First-principles data

formula	space group	system	method	remark	result
PdAuSb$_2$	P$\bar{3}$m1, #164	(10$\bar{1}$0) surface, 11.1 Å slab	WC	doubtful	N(E) within ~0.2 eV of E$_F$ 0.470 states/eV per atom
Y$_8$As$_4$PSe$_3$	R$\bar{3}$m, #166	neutral vacancy on the As sublattice (V$_\text{As}$) (site 2 of 2), cell size N$_{atoms}$ = 32	r²SCAN+SOC	-	N(E) within ~0.4 eV of E$_F$ 0.327 states/eV per atom
ZrTi$_2$Nb$_6$	C2/m, #12	(1 0 0) surface, 9.6 Å slab	WC	-	E$_{vac}$ − E$_F$ 3.1 eV
Co$_2$Ni	I4/mmm, #139	-	PBEsol+DMFT	-	largest lasting magnetic moment of any d shell in the paramagnetic regime 0.927 Bohr magnetons; maximum instantaneous local moment of a d shell 1.657 Bohr magnetons; effective mass enhancement 2.435
La$_2$Pd$_2$Bi	P4/mbm, #127	neutral vacancy on the Bi sublattice (V$_\text{Bi}$), cell size N$_{atoms}$ = 30	TASK	-	N(E) within ~0.4 eV of E$_F$ 0.499 states/eV per atom
NiCu$_3$	I4/mmm, #139	(1 0 0) surface, 5.3 Å slab	r²SCAN	-	E$_{vac}$ − E$_F$ 4.7 eV
SrCoAsO$_6$	P312, #149	(11$\bar{2}$0) surface, 9.7 Å slab	r²SCAN+rVV10	-	E$_{vac}$ − E$_{CBM}$ 6.5 eV
SrRu2O6	P-31m	Cl substituting for O, 1 in 18	GGA-PBEsol	doubtful: the cells may differ in a second way, such as a distortion that only some of them made, so their differences needn't come from the stated change	ΔE$_{sub}$ 1.0 eV